Computed values

When CuLi5O4 (C2/m) is calculated with mBJ (remark: doubtful), the hole effective mass (harmonic mean over directions) is 3.958 m_e.

When a sheet of HfSn2S4Se2 (C2/m) (1 layer) is calculated with r²SCAN+rVV10, the hole effective mass (harmonic mean over directions) is 0.250 m_e.

We ran r2SCAN on LaY6SbO12 (R-3) and found that its hole effective mass (harmonic mean over directions) is 1.910 m_e.

When SnZrS4 (C2/m) is calculated with HISS (remark: doubtful: differences from other cells or methods may come from unequal k-meshes, smearings or other settings), the hole effective mass (harmonic mean over directions) is 0.742 m_e.

When PbSbO2I (Cmcm) is calculated with HISS (remark: doubtful), the hole effective mass (harmonic mean over directions) is 0.803 m_e.

When an ultrathin sheet of ScOCl (Pmmn) (2 monolayers) is calculated with rVV10 (remark: doubtful), the hole effective mass (harmonic mean over directions) is 0.722 m_e.

When Al3In5O12 (Imm2) is calculated with r2SCAN, the hole effective mass (harmonic mean over directions) is 2.127 m_e.

When Nb2GaAlO8 (Cm) is calculated with AM05 (remark: doubtful), the hole effective mass (harmonic mean over directions) is 2.761 m_e.

When Sn4TiS5Se5 (Cm) is calculated with r²SCAN+D3(BJ), the hole effective mass (harmonic mean over directions) is 0.480 m_e.

We ran TASK on Hg3Mg2CaO6 (C2/m) and found that its hole effective mass (harmonic mean over directions) is 1.368 m_e.

When MgHgTe2 (Pmn21) is calculated with r2SCAN, the hole effective mass (harmonic mean over directions) is 0.431 m_e.

When ZrTl4Se4 (C2/m) is calculated with r²SCAN+rVV10, the hole effective mass (harmonic mean over directions) is 0.370 m_e.